DFT results

Compound; Symmetry; Functional; SC gap [meV]; Relative spread of the superconducting gap [%]; London length λ_L [nm]; Coherence length in the superconducting state [nm]; Electronic specific heat coefficient γ including electron-phonon enhancement [mJ/(K² mol of formula units)]; Electronic density of states N(E_F) for both spin directions [per eV per atom]
monoclinic Mo2Zr2C3; C2/m, no. 12; r²SCAN; 0.29; 38; 60; 210; 10; 0.42